DFT results

| Crystal | Space group | Functional | Result |
|---|---|---|---|
| Cd₂SbCl | I-42d, #122 | r2SCAN+rVV10 | enthalpy of formation -0.5 eV/atom |
| Nb2FeAl3 | P63/mmc | r2SCAN | worst-axis resistivity scaling figure of merit ρ_0 × λ 29.6 ×10⁻¹⁶ Ω m² |
| Hf₄MoPd | P4/mmm, #123 | r2SCAN | enthalpy of formation -0.2 eV/atom |
| Ca₄AgAu₃ | I4/mmm, #139 | r2SCAN | compression modulus 52 GPa |